Simulation summary

PBEsol run on Fe5Co3B8 (Pm), neutral Fe vacancy (site 3 of 5), 32-atom cell, from the pure elements finished: E_form = 1.84 eV
r2SCAN run on ordered CsUHf0.5Ti0.5Te5 (P2/m, #10) finished: enthalpy of formation = -1.05 eV atom⁻¹